Calculated properties

## amorphous oxide of Ga and Zn in the atomic ratio 2:1, O atom (bonded to 3 Ga at 1.84 to 1.93 Å), undefected host, quenched structure no. 8
LAK on r2SCAN geometries results
remark: such values missed their lab check; a learned potential made the glass
nuclear quadrupole coupling constant C_Q of ¹⁷O: 4.70 MHz

## a-InGaZnO (In:Ga:Zn = 1:4:1), O atom (bonded to 2 In and 1 Ga; 2.65 Å from the defect) at an O vacancy holding two H (charge +2; as one H on metal and a hydroxyl; the missing O was bonded to 3 Ga; nearest metals Ga at 1.5 Å, Zn at 2.9 Å, Ga at 3.0 Å, Ga at 3.0 Å and Ga at 3.0 Å)
HSE06 on r2SCAN geometries results
remark: such values missed their lab check; a learned potential made the glass; includes a lasting rearrangement of the glass
nuclear quadrupole coupling constant C_Q of ¹⁷O: 5.48 MHz